a shorted capacitor of wurtzite Al0.67Sc0.33N (0001) between Mo(110) electrodes, 8 cation planes thick, ordered alloy with zigzag chains of the rarer cation, bcc Mo strained to fit the film, single domain, with Si in place of all the outermost cations at its top interface, polarized away from the top interface, at the interface that the polarization points away from by r2SCAN+rVV10 (remark: not checked against measurements; an interface reacted; the film reconstructed here) → areal density of contacts between nitrogen in the film and molybdenum in the electrode 12.1 per nm², shortest contact distance between film N and electrode Mo atoms 2.15 angstrom, average N(film)–Mo(electrode) contact distance 2.33 angstrom, areal density of contacts between silicon in the film and molybdenum in the electrode 15.7 per nm², shortest contact distance between film Si and electrode Mo atoms 2.37 angstrom, average Si(film)–Mo(electrode) contact distance 2.74 angstrom